compound; symmetry; system; theory; remark; result; expt.
TeOF2; P41; -; DD-r2SCANH with spin-orbit coupling; -; minimum direct energy gap less the fundamental gap with the dielectric-dependent hybrid DD-r²SCANH 0.05 eV; -
Cs2CaCrF6; P4/mmm; -; r2SCAN+U; -; "maximum local magnetic moment 3.19 Bohr magnetons; magnetization 0.00 T; lowest energy among non-FM spin configurations, referenced to FM -14 meV per magnetic atom"; -
monoclinic Tl5Tm2Bi3Te10; C2/m; -; r2SCAN+rVV10; -; B0 36 GPa; -
monoclinic SmSI; P2_1/c; -; GGA-PBE; 4f levels left out; calculated minimum vertical gap between the valence and conduction bands 2.19 eV; -
orthorhombic CuW3Se6; Cmc2_1; -; r²SCAN; -; net magnetization 0.00 μ_B/atom; -
tetragonal Mn2Co4GaSi; P4/mmm; -; r²SCAN; -; E_form -0.37 eV per atom; -
cubic Ca2VO4; Fd-3m; -; r²SCAN; the magnetic order is undecided; net magnetization 0.00 μ_B/atom; -
orthorhombic CsMnCrF6; Imma; -; GGA-PBE; -; "mass per unit volume 3.88 g/cm^3; E_compound − E_competing phases -32 meV atom⁻¹; atomization energy per atom 4.40 eV per atom"; CsMnCrF6 (cubic, Fd-3m): density 4.086 g/cm³ (X-ray density)
cubic LiYScIr; F-43m; -; r²SCAN; -; net magnetization 0.00 μ_B/atom; -
orthorhombic CuAu(CN)2; Immm; -; r²SCAN; -; "mass per unit volume 5.42 g/cm^3; E_compound − E_competing phases 322 meV atom⁻¹; atomization energy per atom 5.06 eV per atom"; -
orthorhombic ReNi2Ir; Pmmn; -; r²SCAN; -; volume 12.4 Å³/atom; -
demicheleite-(Cl) (BiSCl); -; gap: HSE06, wavelength: 900, thickness: 500; PBE with spin-orbit coupling, by independent particles and with the shift to HSE06's gap, where absorption reaches 1 per μm; by direct transitions alone, 0.35 eV above the indirect gap; photon energy at which the absorption coefficient reaches 1 μm⁻¹ with spin-orbit coupling 2.27 eV; -
cubic Y2Co3Al; P4_332; -; r²SCAN; the magnetic order is undecided; net magnetization 0.57 μ_B/atom; -
tetragonal RhSn4; I4_1/acd; -; r²SCAN; -; net magnetization 0.00 μ_B/atom; -
LiTiF4; I-4m2; -; r²SCAN; -; "maximum local magnetic moment 0.69 Bohr magnetons; magnetization 0.00 T; lowest energy among non-FM spin configurations, referenced to FM -29 meV per magnetic atom"; -
Fe4O3(PO4)2; P-1; -; r2SCAN+rVV10; -; volume 10.4 Å³/atom; -